Compound	Symmetry	Case	Theory	Remark	Result
ordered Mg0.25Hg0.75S	R3m, #160	+1% [1-100] uniaxial strain	HSE06	-	average volume per atom 25.3 Å³ per atom
LiSb3O8	C2/m, #12	-	SCAN	doubtful: it includes the strain energy of another functional's geometry	formation energy -1.43 eV/atom
CrCoS2Br2	-	sheet, uniaxial Δa/a_0 = -2%, with a the shortest lattice vector	PBEsol	-	IP 5.62 eV
PbCd7S7Se	R3m, #160	-	PBEsol	-	formation energy -0.56 eV/atom
CaCuRbS2	Cmme, #67	-	PBEsol	-	density ρ 2.999 g/cc; nearest-neighbor distance averaged over all atoms 2.488 Å; lattice constant a 7.272 Å; b 14.63 Å; lattice constant c 5.270 Å; mean bond length between the Ca site and its 4 nearest neighbours 2.732 Å
Nb3V4	R-3m, #166	-	SG4	-	average volume per atom 15.0 Å³ per atom
ordered Sr0.5Ca0.5MgZnGe2	C222, #21	+1% [001] uniaxial strain	PBEsol	-	average volume per atom 20.9 Å³ per atom
Al4IrRh3	P4/mmm, #123	at a pressure of 2.5 GPa	PBEsol	-	average volume per atom 13.0 Å³ per atom